{"formula": "Y₂MoO₃(SeO₃)₃", "sg": "P1̄", "xc": "DFT (r2SCAN)", "zz component of the Mo electric-field-gradient tensor in its principal axis system [×10²¹ V/m²]": 10.1, "ηQ(Mo)": 0.72, "Mo NQCC (absolute value) [MHz]": 5.38, "highest NQR transition frequency for Mo [MHz]": 1.49}
{"formula": "LaIrSbO", "sg": "P4/nmm", "xc": "DFT (r2SCAN)", "zz component of the La electric-field-gradient tensor in its principal axis system [×10²¹ V/m²]": 8.03, "ηQ(La)": 0.00, "La NQCC (absolute value) [MHz]": 40.0, "highest NQR transition frequency for La [MHz]": 8.57, "zz component of the Sb electric-field-gradient tensor in its principal axis system [×10²¹ V/m²]": -10.4, "ηQ(Sb)": 0.00}
{"formula": "C₁₀H₁₁NO₃S", "sg": "P1̄", "xc": "r²SCAN+rVV10", "zz component of the N electric-field-gradient tensor in its principal axis system [×10²¹ V/m²]": -10.9, "ηQ(N)": 0.15, "N NQCC (absolute value) [MHz]": 5.41, "highest NQR transition frequency for N [MHz]": 4.26, "zz component of the S electric-field-gradient tensor in its principal axis system [×10²¹ V/m²]": 4.67, "ηQ(S)": 0.35}
{"formula": "Ag₃In₃SnS₈", "sg": "R3̄m", "xc": "DFT (r2SCAN)", "zz component of the Ag electric-field-gradient tensor in its principal axis system [×10²¹ V/m²]": 1.38, "ηQ(Ag)": 0.17, "zz component of the In electric-field-gradient tensor in its principal axis system [×10²¹ V/m²]": -2.69, "ηQ(In)": 0.78, "In NQCC (absolute value) [MHz]": 50.2, "highest NQR transition frequency for In [MHz]": 7.94}
{"formula": "FrLiCdTe2", "sg": "I-4m2", "xc": "r²SCAN+rVV10", "zz component of the Cd electric-field-gradient tensor in its principal axis system [×10²¹ V/m²]": 1.63, "ηQ(Cd)": 0.00, "zz component of the Te electric-field-gradient tensor in its principal axis system [×10²¹ V/m²]": -21.3, "ηQ(Te)": 0.85}
{"formula": "LiTa₂SbO₈", "sg": "Cmmm", "xc": "DFT (r2SCAN)", "zz component of the Li electric-field-gradient tensor in its principal axis system [×10²¹ V/m²]": 0.016, "ηQ(Li)": 0.54, "Li NQCC (absolute value) [MHz]": 0.016, "highest NQR transition frequency for Li [MHz]": 0.008, "zz component of the Ta electric-field-gradient tensor in its principal axis system [×10²¹ V/m²]": 26.4, "ηQ(Ta)": 0.88}
{"formula": "Hf2Pt2Cu2InAl", "sg": "P-4m2", "xc": "DFT (r2SCAN)", "zz component of the Cu electric-field-gradient tensor in its principal axis system [×10²¹ V/m²]": 0.93, "ηQ(Cu)": 0.55, "Cu NQCC (absolute value) [MHz]": 4.93, "highest NQR transition frequency for Cu [MHz]": 2.59, "zz component of the In electric-field-gradient tensor in its principal axis system [×10²¹ V/m²]": 0.64, "ηQ(In)": 0.00}
{"formula": "Li₃Sc₃TiSe₈", "sg": "R3̄m", "xc": "DFT (r2SCAN)", "zz component of the Li electric-field-gradient tensor in its principal axis system [×10²¹ V/m²]": 0.006, "ηQ(Li)": 0.81, "Li NQCC (absolute value) [MHz]": 0.0062, "highest NQR transition frequency for Li [MHz]": 0.0034, "zz component of the Sc electric-field-gradient tensor in its principal axis system [×10²¹ V/m²]": -0.33, "ηQ(Sc)": 0.15}
{"formula": "K₂PdBr₂Cl₄", "sg": "I4/mmm", "xc": "r²SCAN+rVV10", "zz component of the K electric-field-gradient tensor in its principal axis system [×10²¹ V/m²]": 0.187, "ηQ(K)": 0.00, "K NQCC (absolute value) [MHz]": 0.272, "highest NQR transition frequency for K [MHz]": 0.136, "zz component of the Br electric-field-gradient tensor in its principal axis system [×10²¹ V/m²]": 55.8, "ηQ(Br)": 0.00}
{"formula": "Co₂FeF₈", "sg": "Fmm2", "xc": "r²SCAN+U", "zz component of the Fe electric-field-gradient tensor in its principal axis system [×10²¹ V/m²]": -2.76, "ηQ(Fe)": 0.67}
{"formula": "LiWF₆", "sg": "P1̄", "xc": "r²SCAN+U", "zz component of the Li electric-field-gradient tensor in its principal axis system [×10²¹ V/m²]": 0.025, "ηQ(Li)": 0.58, "Li NQCC (absolute value) [MHz]": 0.024, "highest NQR transition frequency for Li [MHz]": 0.013, "zz component of the W electric-field-gradient tensor in its principal axis system [×10²¹ V/m²]": -29.8, "ηQ(W)": 0.34}
{"formula": "CaAg₂Zn₁₀", "sg": "Fmmm", "xc": "DFT (r2SCAN)", "zz component of the Ca electric-field-gradient tensor in its principal axis system [×10²¹ V/m²]": -0.67, "ηQ(Ca)": 0.79, "Ca NQCC (absolute value) [MHz]": 0.657, "highest NQR transition frequency for Ca [MHz]": 0.131, "zz component of the Ag electric-field-gradient tensor in its principal axis system [×10²¹ V/m²]": -4.90, "ηQ(Ag)": 0.29}
{"formula": "LuAu₂", "sg": "I4/mmm", "xc": "DFT (r2SCAN)", "zz component of the Lu electric-field-gradient tensor in its principal axis system [×10²¹ V/m²]": -0.95, "ηQ(Lu)": 0.00, "Lu NQCC (absolute value) [MHz]": 80.3, "highest NQR transition frequency for Lu [MHz]": 17.2}
{"formula": "Ba2Pd5B4", "sg": "C2/m", "xc": "DFT (r2SCAN)", "zz component of the Ba electric-field-gradient tensor in its principal axis system [×10²¹ V/m²]": -4.88, "ηQ(Ba)": 0.19, "Ba NQCC (absolute value) [MHz]": 27.9, "highest NQR transition frequency for Ba [MHz]": 14.0}
{"formula": "Pb₂ZrTiO₆", "sg": "I4mm", "xc": "DFT (r2SCAN)", "zz component of the Pb electric-field-gradient tensor in its principal axis system [×10²¹ V/m²]": -4.51, "ηQ(Pb)": 0.58, "zz component of the Zr electric-field-gradient tensor in its principal axis system [×10²¹ V/m²]": 3.79, "ηQ(Zr)": 0.00, "Zr NQCC (absolute value) [MHz]": 16.1, "highest NQR transition frequency for Zr [MHz]": 4.83}
{"formula": "C₉H₅NO₃", "sg": "Pbcn", "xc": "r²SCAN+rVV10", "zz component of the N electric-field-gradient tensor in its principal axis system [×10²¹ V/m²]": -1.83, "ηQ(N)": 0.43, "N NQCC (absolute value) [MHz]": 0.903, "highest NQR transition frequency for N [MHz]": 0.774}
{"formula": "Ca₂Pt₂Sn₃", "sg": "C2/m", "xc": "DFT (r2SCAN)", "zz component of the Ca electric-field-gradient tensor in its principal axis system [×10²¹ V/m²]": -2.08, "ηQ(Ca)": 0.82, "Ca NQCC (absolute value) [MHz]": 2.05, "highest NQR transition frequency for Ca [MHz]": 0.407}
{"formula": "Ti₃Pt₄", "sg": "R3̄", "xc": "DFT (r2SCAN)", "zz component of the Ti electric-field-gradient tensor in its principal axis system [×10²¹ V/m²]": -2.12, "ηQ(Ti)": 0.22, "Ti NQCC (absolute value) [MHz]": 12.7, "highest NQR transition frequency for Ti [MHz]": 2.70}
{"formula": "Er₂Mg₃Ru", "sg": "P4/mmm", "xc": "DFT (r2SCAN)", "zz component of the Ru electric-field-gradient tensor in its principal axis system [×10²¹ V/m²]": 6.56, "ηQ(Ru)": 0.00, "Ru NQCC (absolute value) [MHz]": 73.0, "highest NQR transition frequency for Ru [MHz]": 21.9}
{"formula": "ZnCrN2", "sg": "Pna21", "xc": "DFT (r2SCAN)", "zz component of the Zn electric-field-gradient tensor in its principal axis system [×10²¹ V/m²]": -0.63, "ηQ(Zn)": 0.42, "Zn NQCC (absolute value) [MHz]": 1.85, "highest NQR transition frequency for Zn [MHz]": 0.539, "zz component of the Cr electric-field-gradient tensor in its principal axis system [×10²¹ V/m²]": 1.29, "ηQ(Cr)": 0.66}
{"formula": "Sr₁₀Si₁₀O", "sg": "Immm", "xc": "DFT (r2SCAN)", "zz component of the O electric-field-gradient tensor in its principal axis system [×10²¹ V/m²]": -3.71, "ηQ(O)": 0.67, "O NQCC (absolute value) [MHz]": 2.30, "highest NQR transition frequency for O [MHz]": 0.641}
{"formula": "Dy2Hf2Mo7O28", "sg": "C2/c", "xc": "DFT (r2SCAN)", "zz component of the Hf electric-field-gradient tensor in its principal axis system [×10²¹ V/m²]": 8.84, "ηQ(Hf)": 0.68, "Hf NQCC (absolute value) [MHz]": 721, "highest NQR transition frequency for Hf [MHz]": 147}
{"formula": "ScNi₈", "sg": "I4/mmm", "xc": "DFT (r2SCAN)", "zz component of the Sc electric-field-gradient tensor in its principal axis system [×10²¹ V/m²]": -0.56, "ηQ(Sc)": 0.00, "Sc NQCC (absolute value) [MHz]": 2.98, "highest NQR transition frequency for Sc [MHz]": 0.639}
{"formula": "Sr₁₂Zn₆Al", "sg": "Im3̄", "xc": "DFT (r2SCAN)", "zz component of the Sr electric-field-gradient tensor in its principal axis system [×10²¹ V/m²]": 2.93, "ηQ(Sr)": 0.31, "Sr NQCC (absolute value) [MHz]": 21.6, "highest NQR transition frequency for Sr [MHz]": 3.58, "zz component of the Zn electric-field-gradient tensor in its principal axis system [×10²¹ V/m²]": 3.63, "ηQ(Zn)": 0.70}
{"formula": "HfZrRh", "sg": "I4mm", "xc": "DFT (r2SCAN)", "zz component of the Hf electric-field-gradient tensor in its principal axis system [×10²¹ V/m²]": 7.85, "ηQ(Hf)": 0.00, "Hf NQCC (absolute value) [MHz]": 640, "highest NQR transition frequency for Hf [MHz]": 137, "zz component of the Zr electric-field-gradient tensor in its principal axis system [×10²¹ V/m²]": 2.68, "ηQ(Zr)": 0.00}
{"formula": "CsPbPSe₄", "sg": "P2₁/m", "xc": "r²SCAN+rVV10", "zz component of the P electric-field-gradient tensor in its principal axis system [×10²¹ V/m²]": 0.35, "ηQ(P)": 0.41}
{"formula": "HfS", "sg": "P6₃/mmc", "xc": "DFT (r2SCAN)", "zz component of the S electric-field-gradient tensor in its principal axis system [×10²¹ V/m²]": 4.26, "ηQ(S)": 0.00, "S NQCC (absolute value) [MHz]": 7.15, "highest NQR transition frequency for S [MHz]": 3.57}
{"formula": "Cu2Au5Ga", "sg": "I4/mmm", "xc": "DFT (r2SCAN)", "zz component of the Cu electric-field-gradient tensor in its principal axis system [×10²¹ V/m²]": 2.10, "ηQ(Cu)": 0.28, "Cu NQCC (absolute value) [MHz]": 11.2, "highest NQR transition frequency for Cu [MHz]": 5.66}
{"formula": "Cu₂AgGa", "sg": "Pmmn", "xc": "DFT (r2SCAN)", "zz component of the Cu electric-field-gradient tensor in its principal axis system [×10²¹ V/m²]": -0.24, "ηQ(Cu)": 0.81, "Cu NQCC (absolute value) [MHz]": 1.27, "highest NQR transition frequency for Cu [MHz]": 0.698, "zz component of the Ag electric-field-gradient tensor in its principal axis system [×10²¹ V/m²]": -3.49, "ηQ(Ag)": 0.07}
{"formula": "MgAl", "sg": "P4/mmm", "xc": "DFT (r2SCAN)", "zz component of the Mg electric-field-gradient tensor in its principal axis system [×10²¹ V/m²]": -0.11, "ηQ(Mg)": 0.00, "Mg NQCC (absolute value) [MHz]": 0.506, "highest NQR transition frequency for Mg [MHz]": 0.152, "zz component of the Al electric-field-gradient tensor in its principal axis system [×10²¹ V/m²]": -0.44, "ηQ(Al)": 0.00}
{"formula": "TlPbInBr6", "sg": "P-31c", "xc": "r²SCAN+rVV10", "zz component of the Tl electric-field-gradient tensor in its principal axis system [×10²¹ V/m²]": 0.83, "ηQ(Tl)": 0.00, "zz component of the Pb electric-field-gradient tensor in its principal axis system [×10²¹ V/m²]": 5.16, "ηQ(Pb)": 0.00, "zz component of the In electric-field-gradient tensor in its principal axis system [×10²¹ V/m²]": -0.43, "ηQ(In)": 0.00}
{"formula": "C₂₄H₂₆Cd₂N₄O₁₀", "sg": "P1̄", "xc": "r²SCAN+rVV10", "zz component of the Cd electric-field-gradient tensor in its principal axis system [×10²¹ V/m²]": 4.49, "ηQ(Cd)": 0.25}